Simulation summary

| Compound | Symmetry | Case | Method | Remark | Result |
|---|---|---|---|---|---|
| Ta-W-Mo compound Ta2WMo | No. 99 | (110) surface plane, 4.5 Å film | DFT-PBEsol | - | density of states within about 0.2 eV of the Fermi level 1.267 states/eV per atom |
| PuGe3 | Pm-3m | - | HISS | not the ground state | density of states within about 0.2 eV of the Fermi level 0.502 states/eV per atom; spin polarisation near the Fermi level 23.73 %; largest spin moment on one atom 4.670 μB |
| Rh-Ni-Cu-Ga compound RhNiCuGa | - | (110)-oriented film, about 8 Å thick, with Au for the outermost Cu | DFT (LDA) | doubtful | density of states within about 0.2 eV of the Fermi level 0.700 states/eV per atom |
| Ru2Si (ruthenium silicide) | No. 62 | (010) surface plane, 6.0 Å film | DFT-PBEsol | - | density of states within about 0.2 eV of the Fermi level 0.954 states/eV per atom |
| Rh-Ga compound Rh2Ga5 | No. 15 | (001) surface plane, 7.1 Å film | DFT-PBEsol | - | density of states within about 0.2 eV of the Fermi level 0.351 states/eV per atom |
| Sr-Pt-Zn compound SrPtZn | No. 62 | (010) surface plane, 6.7 Å film | DFT-HSE06 | - | density of states within about 0.2 eV of the Fermi level 0.310 states/eV per atom |
| Au8Zn2Sn | C2/m | (110) surface, 7.7 Å film | mBEEF | - | density of states within about 0.2 eV of the Fermi level 0.299 states/eV per atom |
| Ti6MnP2 (titanium manganese phosphide) | No. 189 | (10-10) surface plane, 17.6 Å film | DFT-r2SCAN | doubtful | density of states within about 0.2 eV of the Fermi level 0.731 states/eV per atom; spin polarisation near the Fermi level 5.49 %; largest spin moment on one atom 1.696 μB |